Calculated properties

| Compound | Symmetry | System | Functional | Remark | Result |
|---|---|---|---|---|---|
| (2×2)-O_fcc/Ir(111) at θ_O = 0.25 | - | C atom (bonded to 3 H and Si; one of 3 alike) of intact adsorbed SiMe3(OMe), θ = 0.98 nm⁻² | r2SCAN ΔSCF on r2SCAN+rVV10 geometries | not checked against measurements; a bond of the surface opens | initial-state part of the C 1s shift (relative to C bonded to 3 H and Si in gaseous SiMe3(OMe), after adding the adsorbate-free surface's work function) 1.40 eV |
| bare Ru(0001) | - | C atom (in C6H18N3Si; bonded to 3 H and N; C-N 1.45 Å) of reacted SiH(NMe2)3 (split into C6H18N3Si (on Ru) and H (on Ru)), coverage 0.99 per nm² | r2SCAN ΔSCF on r2SCAN+rVV10 geometries | not checked against measurements; other products may be lower | initial-state part of the C 1s shift (relative to C bonded to 3 H and N in gaseous SiH(NMe2)3, after adding the adsorbate-free surface's work function) 1.18 eV |
| alpha-aluminum oxide | R-3c, no. 167 | O_i-C_Al pair, charge -1, atom: C with 3 O at 1.17 to 1.41 Å, part of the defect | r2SCAN ΔSCF | such values missed their lab check | initial-state contribution to the C 1s core-level shift relative to substitutional C on the Al site in charge state +1 -2.99 eV |
| β-Si3N4 (0001) with surface densities of 6.0 nm⁻² for NH2 and 6.0 nm⁻² for NH | - | C atom (in C5HF6O2, which has no bond to the surface; bonded to O and 2 C; one of 2 alike) of reacted hexafluoroacetylacetone (enol) (split into C5HF6O2 (with no bond to the surface) and H (on N)), θ = 0.67 nm⁻² | r2SCAN ΔSCF on r2SCAN+rVV10 geometries | not checked against measurements; other products may be lower | initial-state part of the C 1s shift (relative to C bonded to O and 2 C in gaseous Hhfac, 1.23, 1.43 and 1.54 Å from its heavy neighbours) -2.39 eV |
| model 2 of the polar SiO2/4H-SiC interfaces | - | C atom (bonded to 4 Si at 1.89 to 1.94 Å; 1.9 Å from the defect's centre; 1.3 Å into the 4H-SiC from the interface at the Si face (0001) of 4H-SiC) at a Si dangling bond (backed by three C) (charge 0; spin moment 1 μB; 0.8 Å into the 4H-SiC from the interface at the Si face (0001) of 4H-SiC) in a stack | PBEsol ΔSCF on HSE06 geometries | atoms' shifts narrowly missed their lab check; one small model of the interface | initial-state contribution to the C 1s core-level shift relative to the mean line position inside defect-free 4H-SiC 0.23 eV; total minus initial-state C 1s core-level shift, both referenced to the mean line inside defect-free 4H-SiC 0.03 eV |
| clean NiAl(110) | - | C atom (bonded to 3 H and C; one of 2 alike) of intact adsorbed SiH3(NEt2), θ = 1.08 nm⁻² | r2SCAN ΔSCF on r2SCAN+rVV10 geometries | not checked against measurements | initial-state part of the C 1s shift (relative to C bonded to 3 H and C in gaseous SiH3(NEt2), after adding the adsorbate-free surface's work function) 1.17 eV |
| bare (-111) surface of monoclinic HfO2 | - | C atom (in C5HF6O2; bonded to O and 2 C; one of 2 alike) of reacted hexafluoroacetylacetone (enol) (split into C5HF6O2 (on Hf) and H (on O)), θ = 0.76 nm⁻² | r2SCAN ΔSCF on r2SCAN+rVV10 geometries | not checked against measurements; other products may be lower | initial-state part of the C 1s shift (relative to C bonded to O and 2 C in gaseous Hhfac, 1.23, 1.43 and 1.54 Å from its heavy neighbours) 0.10 eV |
| clean (110) surface of molybdenum | - | C atom (bonded to 2 H and 2 C; C-C 1.52 Å) of intact adsorbed BuNH2, θ = 0.89 nm⁻² | r2SCAN ΔSCF on r2SCAN+rVV10 geometries | not checked against measurements | initial-state part of the C 1s shift (relative to C bonded to 2 H and 2 C in gaseous BuNH2, 1.52 and 1.52 Å from its heavy neighbours, after adding the adsorbate-free surface's work function) 1.18 eV |
| clean (110) surface of tungsten | - | C atom (bonded to 3 C and Ru; one of 2 alike) of intact adsorbed tricarbonyl(2,3-dimethylbutadiene)ruthenium, θ = 0.88 nm⁻² | r2SCAN ΔSCF on r2SCAN+rVV10 geometries | not checked against measurements; at best metastable, as a reacted form is lower | initial-state part of the C 1s shift (relative to C bonded to 3 C and Ru in gaseous Ru(dmbd)(CO)3, after adding the adsorbate-free surface's work function) 0.78 eV |
| Si(100)-p(2×2) (clean, buckled dimers) | - | C atom (bonded to 2 H, C and S) of intact adsorbed BuSH, θ = 0.85 nm⁻² | r2SCAN ΔSCF on r2SCAN+rVV10 geometries | not checked against measurements | initial-state part of the C 1s shift (relative to C bonded to 2 H, C and S in gaseous BuSH) 1.46 eV |
| clean RuAl(110) | - | C atom (bonded to 3 H and Si; one of 2 alike) of intact adsorbed SiMe2(NMe2)2, θ = 1.00 nm⁻² | r2SCAN ΔSCF on r2SCAN+rVV10 geometries | not checked against measurements | initial-state part of the C 1s shift (relative to C bonded to 3 H and Si in gaseous SiMe2(NMe2)2, after adding the adsorbate-free surface's work function) 1.77 eV |
| clean p(2×2)-reconstructed Si0.5Ge0.5(100) surface with asymmetric dimers | - | C atom (bonded to H and 2 C; one of 3 alike) of intact adsorbed pyridine, θ = 0.82 nm⁻² | r2SCAN ΔSCF on r2SCAN+rVV10 geometries | not checked against measurements; one random arrangement of the alloy | initial-state part of the C 1s shift (relative to C bonded to H and 2 C in gaseous pyridine, 1.39 and 1.39 Å from its heavy neighbours) 1.88 eV |
| clean C54-TiSi2(001) | - | C atom (bonded to H and 2 C; one of 4 alike) of intact adsorbed RuCp2, θ = 0.64 nm⁻² | r2SCAN ΔSCF on r2SCAN+rVV10 geometries | not checked against measurements; the thin slab distorts; the surface is metastable, as it has a lower form; partly dissociated, with a bond stretched by over 18% | initial-state part of the C 1s shift (relative to C bonded to H, 2 C and Ru in gaseous RuCp2, after adding the adsorbate-free surface's work function) -0.31 eV |
| clean CoSi2(111) surface with Si–Co–Si trilayer termination | - | C atom (bonded to N and 3 C; C-N 1.49 Å, C-C 1.53 Å) of intact adsorbed SiH2(NHtBu)2, θ = 0.91 nm⁻² | r2SCAN ΔSCF on r2SCAN+rVV10 geometries | not checked against measurements; at best metastable, as a reacted form is lower | initial-state part of the C 1s shift (relative to C bonded to N and 3 C in gaseous SiH2(NHtBu)2, after adding the adsorbate-free surface's work function) 1.44 eV |
| (111)-oriented TiN with O on every N site of the next growth layer and H attached to one of every three such O atoms | - | C atom (in C4HF5, which has no bond to the surface; bonded to 2 C and F) of reacted hexafluorobutadiene (split into C4HF5 (with H from the slab, with no bond to the surface) and HF (with H from the slab, with no bond to the surface)), θ = 1.08 nm⁻² | r2SCAN ΔSCF on r2SCAN+rVV10 geometries | not checked against measurements; an idealized termination; other products may be lower | initial-state part of the C 1s shift (relative to C bonded to 2 C and F in gaseous C4F6, after adding the adsorbate-free surface's work function) -1.92 eV |
| clean (0001) surface of cobalt | - | C atom (in C3H7ClSi; bonded to 2 H and 2 C) of reacted Si(nPr)Cl3 (split into C3H7ClSi (on Co) and 2 × Cl (on Co)), θ = 1.19 nm⁻² | r2SCAN ΔSCF on r2SCAN+rVV10 geometries | not checked against measurements; other products may be lower | initial-state part of the C 1s shift (relative to C bonded to 2 H and 2 C in gaseous Si(nPr)Cl3, after adding the adsorbate-free surface's work function) 0.27 eV |